Within r2SCAN+U, Sr3Co2RuO9 [P1] is found to have a dNN(Co–O) of 1.81 Å, a dNN(Ru–O) of 1.90 Å and a dNN(Sr–O) of 2.67 Å.
La7NiRh4 [Cm] was studied in r2SCAN, where its dNN(La–Ni) equals 2.82 Å and its dNN(La–Rh) equals 2.83 Å.
CsGd(SeO4)2 [P-3] was studied in r2SCAN, where its dNN(Se–O) equals 1.62 Å, its dNN(Gd–O) equals 2.28 Å and its dNN(Cs–O) equals 3.29 Å.
Within r2SCAN, KCu4Se3 [P4/mmm] is found to have a dNN(Cu–Se) of 2.41 Å and a dNN(K–Se) of 3.43 Å.
Within r2SCAN, LaPt7Sb2P2 [I4/mmm] is found to have a dNN(Pt–P) of 2.29 Å, a dNN(Pt–Sb) of 2.68 Å and a dNN(La–Pt) of 2.81 Å.
La2Mg3Sn4 [Cmce] was studied in r2SCAN, where its dNN(Mg–Sn) equals 2.83 Å and its dNN(La–Sn) equals 3.42 Å.
Within r2SCAN, SrPdGa3 [I4mm] is found to have a dNN(Pd–Ga) of 2.53 Å and a dNN(Sr–Ga) of 3.28 Å.
SrMo6Te8 [R-3] was studied in r2SCAN+rVV10, where its Mo–Mo nearest-neighbor distance equals 2.69 Å, its dNN(Mo–Te) equals 2.69 Å and its dNN(Sr–Te) equals 3.14 Å.
Ca4Mg [C2/m] was studied in r2SCAN, where its dNN(Ca–Mg) equals 3.44 Å.
AlPo [P6_3/mmc] was studied in r2SCAN+rVV10, where its Al–Al nearest-neighbor distance equals 2.56 Å and its dNN(Al–Po) equals 2.77 Å.
Within r2SCAN, Hf3Cu2Ge3 [Cmcm] is found to have a dNN(Cu–Ge) of 2.36 Å and a dNN(Hf–Ge) of 2.76 Å.
Within r2SCAN+rVV10, CaMgBiI [R-3m] is found to have a dNN(Mg–Bi) of 2.88 Å and a dNN(Ca–I) of 3.17 Å.
Within r2SCAN, P2O5 [Fdd2] is found to have a dNN(P–O) of 1.45 Å.
Within r2SCAN, Ti4Ru5Zn [P4/mmm] is found to have a dNN(Ti–Ru) of 2.57 Å and a dNN(Ru–Zn) of 2.65 Å.
Ta2PtSe7 [C2/m] was studied in r2SCAN+rVV10, where its dNN(Ta–Se) equals 2.49 Å, its dNN(Pt–Se) equals 2.50 Å and its Se–Se nearest-neighbor distance equals 2.62 Å.
Within r2SCAN+rVV10, Ba3PrInS6 [R-3c] is found to have a dNN(In–S) of 2.65 Å, a dNN(Pr–S) of 2.86 Å and a dNN(Ba–S) of 3.17 Å.